Calculated properties

At the RPBE on rescaled r2SCAN geometries level, a suspended (110)-oriented film, 1.14 nm in thickness, of WSi₂ in I4/mmm, tetragonal (5-atomic-layer slab, ordered N adsorption on the top side at a coverage of 5.6 × 10¹⁴ atoms/cm², conduction along [11̄1̄] at 300 K) (remark: not checked against measurements) shows a width-normalized ballistic conductance at ΔEF = -0.2 eV of 7.43 G₀/nm, a width-normalized ballistic conductance at ΔEF = -0.1 eV of 6.56 G₀/nm, a width-normalized ballistic conductance at ΔEF = +0.1 eV of 6.03 G₀/nm and a width-normalized ballistic conductance at ΔEF = +0.2 eV of 5.17 G₀/nm.